Calculated properties

DFT (PBEsol) predicts that Ru4IrNiAl6 [P4mm] has a volume of 13.0 Å³ per atom.

PET-OMat-S (machine-learned potential) predicts that Pb2CGe [R3m, no. 160] (+0.75% [0001] uniaxial strain) has a volume of 26.2 Å³ per atom.

vdW-DF-cx gives GeSiO4 [Fdd2, no. 43] (+3% [001] uniaxial strain) a volume of 15.2 Å³ per atom.

DFT (PBEsol) gives Cd6LaSc [P4/mmm, no. 123] a volume of 22.2 Å³ per atom.